Simulation summary

chlorine diffusion along the (001) Σ5 twist boundary in fcc Ir by DFT-r2SCAN (remark: this method missed its lab check; may depend on the cell's width) → activation energy in the easiest direction minus the bulk value -0.70 eV, Ea,gb(min) − Ea,bulk + ΔE_seg -2.86 eV
diffusion of the pair of substitutional S and a vacancy on Ru sites along the coincidence interface of RuAl(110) with Si-terminated 3C-SiC(111), 13:20 surface unit cells, twist angle 16.1°, in-plane strain in SiC of 0.8% and -1.3% by DFT-r2SCAN (remark: this method missed its lab check; an idealized interface; the defect's lowest form includes an antisite, and might come apart; a path might leave an antisite behind) → lowest-direction migration energy relative to bulk 1.63 eV, migration barrier in the easiest direction minus the bulk's, plus the segregation energy 0.24 eV